{"compound": "orthorhombic La-Eu-Pd compound LaEuPd₂", "space_group": "Amm2", "system": "151Eu Mössbauer spectrum", "method": "r²SCAN", "isomer shift against EuF3 (Eu) [mm/s]": -4.7, "quadrupole coupling (Eu) [mm/s]": -0.78, "field gradient Vzz (Eu) [×10²¹ V/m²]": -0.62, "field gradient's asymmetry (Eu)": 0.29}
{"compound": "EuAl2O(BO3)2", "space_group": "R32", "system": "151Eu Mössbauer spectrum", "method": "r²SCAN", "isomer shift against EuF3 (Eu) [mm/s]": -14.3, "quadrupole coupling (Eu) [mm/s]": -16.90, "field gradient Vzz (Eu) [×10²¹ V/m²]": -13.5, "field gradient's asymmetry (Eu)": 0.00}
{"compound": "monoclinic C₃H₄EuN₄O₃", "space_group": "P2₁/c", "system": "151Eu Mössbauer spectrum", "method": "r2SCAN+rVV10", "isomer shift against EuF3 (Eu) [mm/s]": -14.0, "quadrupole coupling (Eu) [mm/s]": -11.84, "field gradient Vzz (Eu) [×10²¹ V/m²]": -9.42, "field gradient's asymmetry (Eu)": 0.82}
{"compound": "tetragonal lithium europium bromide LiEuBr₄", "space_group": "I4₁/a", "system": "151Eu Mössbauer spectrum", "method": "r2SCAN+rVV10", "isomer shift against EuF3 (Eu) [mm/s]": -4.3}